{"formula": "iridium", "sg": "Fm-3m, No. 225", "case": "(111) cleavage through a layer of substitutional Zr on Ir sites, Zr coverage 3.91 atoms nm⁻² or 1 per 4 primitive 1×1 cells, no net cell charge, cleavage through a 2.22 Å interlayer gap", "xc": "RPBE on rescaled r2SCAN geometries", "remark": "not checked against measurements", "change in the rigid work of separation per Zr atom (from the pure crystal's) [eV]": 0.06, "peak traction (in rigid separation, estimated at r2SCAN's peak opening) [GPa]": 35.1, "relative change in the peak traction (from the pure crystal's, estimated at r2SCAN's peak opening) [%]": -5.9}
{"formula": "hydroxylated anatase TiO2(001), with 4.7 terminal OH per nm²", "case": "surface O atom (bonded to 2 Ti, and to Mo of the adsorbate; 1.1 Å below the adsorbate-free surface's top heavy atom) beside the adsorbed product of the step O-H* + MoO2Cl2 → O-MoO2Cl* + HCl, coverage 0.78 per nm²", "xc": "r2SCAN+rVV10", "remark": "the real surface's full reconstruction is left out; the product may have lower forms", "shortest bond length O-Ti [Å]": 2.12, "longest bond length O-Ti [Å]": 2.35, "bond length O-Mo (to the adsorbate) [Å]": 1.85}